Calculated properties

## Mo in place of one Al atom in the top plane of the Al/Co-terminated CoAl(110) surface
BEEF-vdW on rescaled rev-vdW-DF2 geometries results
remark: the same calculation in rev-vdW-DF2 missed its lab check on pure metals
substitution energy of Mo for Al relative to bulk Mo and bulk Al: 1.56 eV
seg. energy (ref. like site at depth 4.1 Å, negative favors this site): -0.23 eV

## interstitial H near the interface of amorphous Al2O3 on β-Ga2O3(-201), distance to interface 2 = 1.1 Å, in a-Al2O3, CN(O) = 1 at q = +1, CN(Ga) = 1 at q = -1
HSE06 results
remark: one site in one model; the H stays a proton, with its electrons on the stack's own atoms; this method missed its lab check
isotropic Ga-69 hyperfine coupling constant of the atom with the largest spin density, charge state 0: 3168.7 MHz

## Ba-doped, O-deficient tetragonal ZrO2 (P42/nmc) with Ba on 6.25% of cation sites and compensating vacancies on 3.12% of O sites, coherent with the (001) plane of the polar phase at 0% biaxial strain, in its own most stable orientation, one SQS supercell (Zr30Ba2O62)
HSE06 on r2SCAN+rVV10 geometries results
remark: not checked against measurements; the tetragonal cell is distorted, and is tetragonal only on average
calculated band gap (counting any defect levels): 5.17 eV

## a-SiO2 (4.1 OH/nm²), reaction O-H* + Si2Cl6 → O-Si(SiCl3)Cl2* + HCl, A = 1.45 nm², P = 10 Pa
transition-state theory on rev-vdW-DF2//r2SCAN+rVV10 results
remark: this method missed its lab check on sticking probabilities; one patch of a glass that a learned potential made; the saddle may be that of another motion; the slab has a lower form
Arrhenius activation energy of the surface reaction starting from the adsorbed state at 250 °C: 0.78 eV
log10 of the rate constant from the adsorbed state in s⁻¹ at 250 °C: 3.8
log kb (base 10, backward reaction, s⁻¹) at 250 °C: 1.3
log10 of the reactive sticking coefficient at 250 °C: -7.6

## decomposition of surface-bound CH3CH2CH2C to surface-bound CH3CH2CHC and hydrogen adatom on Rh(111)
r2SCAN+rVV10//rev-vdW-DF2 results
remark: not checked against measurements; the slab's lower magnetic state isn't used
reaction energy with each species adsorbed separately: -0.04 eV

## aqueous Sn-O scission with F⁻ as the etching species (Sn(OH)3-OSn(OH)3 cluster for SnO2), 4 added explicit waters, c(etchant) = 1 mol/L, via initial addition of the new group to the metal
PBE0-D3(BJ)/SMD//B3LYP-D4 results
remark: this method missed its lab check; includes the metal's uptake of water; the metal may hold too few waters; forms with a further bridge, which can be much lower, were left out
ΔG of the reactant complex vs. separated reactants (25 °C): -72.6 kJ/mol
free energy of TS1 with respect to the isolated reactants at 25 °C (Sn–F formation with 2 H transfers): -23.4 kJ/mol
G_rel of the 1st intermediate (intact bond, new metal-bound group other than H2O, T = 25 °C, referenced to separated reactants): -55.4 kJ/mol
Gibbs energy ΔG at 25 °C of transition state 2 (2 hydrogen transfers) referenced to infinitely separated reactants: -52.7 kJ/mol
Gibbs free energy of the second intermediate (bond intact, new non-water ligand on the metal) relative to the separated reactants at 25 °C: -88.0 kJ/mol
Gibbs free energy of TS3 (Sn-O bond cleavage) relative to the separated reactants at 25 °C: -50.0 kJ/mol

## CH3NC(CH3)NCH* → CH3NC(CH3)NC* + H* on Al/Rh-terminated RhAl(110)
rev-vdW-DF2 results
breaking C-H bond distance at the TS: 1.47 Å
absolute value of the transition-state imaginary frequency, frozen slab: 583 cm^-1
q_Bader(ads) at the TS: -0.83 e
change in forward activation energy on including zero-point energy: -0.15 eV

## tmeda adsorbed on Si-terminated NiSi2(111), tmeda: tetramethylethylenediamine
detailed balance with unit sticking on optB88-vdW//rev-vdW-DF2 results
remark: the same calculation in rev-vdW-DF2 missed its lab check on binding energies
log10 of the rate constant for desorption in s⁻¹ at 200 °C: 3.4
log10 of the rate constant for desorption in s⁻¹ at 300 °C: 6.1
log10 of the rate constant for desorption in s⁻¹ at 400 °C: 7.9

## NH2_ads + O_ads → NH_ads + OH_ads over MnP-type RhSi(011) with Si termination (cell axes b < a < c)
rev-vdW-DF2 results
remark: not checked against measurements
reaction energy with each species adsorbed separately: 0.17 eV

## acac adsorbed on Ir(211), acac: acetylacetonate
optB88-vdW//rev-vdW-DF2 results
remark: the same calculation in rev-vdW-DF2 missed its lab check
formation energy referenced to gas-phase CH4, H2O and H2: 3.09 eV

## bare Si(100), with buckled dimers (p(2×2)), S atom (in OS; bonded to O, and to Si of the surface) of reacted SOCl2 (split into OS (on Si) and 2 × Cl (on Si)), coverage 0.85 per nm²
PBEsol ΔSCF on r2SCAN+rVV10 geometries results
remark: not checked against measurements; other products may be lower; less sure, as electrons probably drifted into a level that the hole pulls down
S 2p3/2 core-level binding energy shift ΔEB referenced to S coordinated by O and 2 Cl in the free SOCl2 molecule: -6.49 eV

## elementary step cyclo[C(CH2CH3)(SiI2)CHCHCHCH]* → C5H4Et* + SiI2* on the NiSi(111) surface terminated by both nickel and silicon
rev-vdW-DF2 results
breaking C-Si bond distance at the TS: 2.24 Å
absolute value of the transition-state imaginary frequency, frozen slab: 124 cm^-1
q_Bader(ads) at the TS: -1.42 e
change in forward activation energy on including zero-point energy: -0.03 eV

## sinoite (Si2N2O), oxygen divacancy (V_O–V_O), lowest-energy configuration for each charge state
DD-r2SCAN results
remark: the supercell may bias an open shell's anisotropy; not checked against measurements
∂E^f/∂ε_biax, (001) plane, tensile ε > 0, q = -1, EF = VBM: 415 meV/%
slope of defect formation energy vs. tensile strain, uniaxial stress along [100], charge -1, Fermi level at the valence band edge: 305 meV/%

## antipolar orthorhombic (Pbca) Hf0.5Zr0.5O2 with Y on 6.25% of the cation sites and compensating vacancies on 1.56% of the O sites, clamped to the polar phase's (001) plane at 0% biaxial strain, in its own lowest orientation, one quasi-random Hf15Zr15Y2O63 cell
LDA results
remark: not checked against measurements
energy relative to the polar orthorhombic Pca2_1 film: -10.3 meV per formula unit

## low-density amorphous InGaZnO4 (5.53 g/cm³), Zn atom (bonded to 4 O; 3.45 Å from the defect) at an O vacancy holding one H (charge +1; as H on metal; the missing O was bonded to 1 Ga and 2 Zn; nearest metals Ga at 1.7 Å, Zn at 1.8 Å, Zn at 2.4 Å, Zn at 3.3 Å and Zn at 3.4 Å)
LAK on r2SCAN geometries results
remark: such values missed their lab check; a learned potential made the glass
⁶⁷Zn C_Q: 32.8 MHz

## tetragonal BaTiO3, yttrium on the titanium site (Y_Ti)
DD-RSH-CAM results
remark: the perfect host is probably unstable at 0 K; this method missed its lab check on levels
ZPL of the conduction-band-to-defect transition (initial charge state 0): 3.33 eV
Franck-Condon shift dFC for capture of an electron by a center of charge 0: 0.99 eV
⟨ħω⟩ (e⁻ capture, initial q = 0): 58 meV
lower limit on the Huang–Rhys factor for electron capture by a center of charge 0: 17.0
classical energy barrier to non-radiative electron capture by the defect in charge state 0: 1.38 eV
luminescence band maximum for radiative capture of an electron by the defect with charge 0: 2.34 eV

## 5-layer stack of BN in Ab Bc Ab Bc Cb stacking, stacking written from the bottom layer up, anion sites capitalized
LDA results
remark: not checked against measurements
atom-averaged electrostatic potential of layer 2 minus that of layer 1 (counting from the bottom): 157.3 mV
atom-averaged electrostatic potential of layer 3 minus that of layer 2 (counting from the bottom): -136.7 mV
atom-averaged electrostatic potential of layer 4 minus that of layer 3 (counting from the bottom): 140.3 mV
atom-averaged electrostatic potential of layer 5 minus that of layer 4 (counting from the bottom): -12.7 mV

## regular O atom near the a-SiO2/a-InGaZnO4 interface, 4.2 Å into the amorphous InGaZnO4 from interface 1, total charge +1, reaction: O-H → H on another O, sought towards the channel's middle
r2SCAN + harmonic transition-state theory results
remark: one path at one site in one model; only H's modes are counted, with one too many at the saddle; no tunnelling; not checked against measurements
ratio of reverse rate constants for H and D, kr(H)/kr(D), at 125 °C: 2.6
ratio of reverse rate constants for H and D, kr(H)/kr(D), at 400 °C: 1.7

## formation of the Co(CO)4⁺/H⁻ ion pair in electron collisions with free CoH(CO)4 molecules
r2SCAN-D4//ωB97X-D3(BJ) results
remark: not checked against measurements; the double hybrid and the other functionals disagree; a ground state's spin is unsure
thermodynamic threshold (T = 0 K): 10.11 eV

## reaction CNH2* → CNH* + H* on Si-terminated ZrSi2(021) (axes c < a < b)
RPBE//rev-vdW-DF2 results
remark: not checked against measurements
reaction energy with each species adsorbed separately: -0.15 eV

## amorphous Ga2O3 (a-Ga2O3), O atom (neighbours Ga at 1.78 Å (which has 4 O), Ga at 1.78 Å (4 O); 3.63 Å from the defect) at an O vacancy (charge 0; the missing O was bonded to 3 Ga; nearest metals Ga at 1.3 Å, Ga at 1.7 Å, Ga at 2.4 Å, Ga at 3.3 Å and Ga at 3.7 Å), broadening = 1 eV, energy calibrated to expt. ZnO peak
r2SCAN with half a core hole results
remark: such values missed their lab check; a learned potential made the glass
O K-edge absorption onset at a cross section of 0.25 Mb: 531.80 eV
O K-edge XAS centroid (528–548 eV): 539.16 eV
E_peak (O K-edge XAS, peak 1 of 3): 535.7 eV
position of the 2nd of 3 oxygen K-edge absorption peaks: 539.4 eV
O K-edge absorption peak energy (3rd of 3 peaks): 543.5 eV

## gaseous Ni(CO)3(PF3), name: tricarbonyl(trifluorophosphine)nickel
ωB97M-V//ωB97X-D3(BJ) results
Ni 3d AO contribution to the ionized MO (vertical ionization): 68 %
C 2p AO contribution to the ionized MO (vertical ionization): 10 %
O 2p AO contribution to the ionized MO (vertical ionization): 7 %
P 3s AO contribution to the ionized MO (vertical ionization): 5 %
root-mean-square (RMS) radius of the orbital from which the electron is removed in vertical ionization: 1.4 Å

## Si0.5Ge0.5(100)-(2×1):H surface (one H per dimer atom), reaction Si-H* + SiH(NMe2)3 → Si-SiH(NMe2)2* + HNMe2 (ligand exchange on a hydrogen-ended surface), surface supercell of 1.22 nm²
HSE06-D3(BJ)//r2SCAN+rVV10 results
remark: not checked against measurements; includes a rearrangement after desorption; one random arrangement of the alloy
overall energy barrier including desorption (largest rise from any state to a later one): 1.08 eV

## the reaction CH2N* → CH2* + N* on Hf/N-terminated HfN(100)
r2SCAN+rVV10//rev-vdW-DF2 results
remark: not checked against measurements; the program warned about an electronic state
reaction energy with each species adsorbed separately: 0.64 eV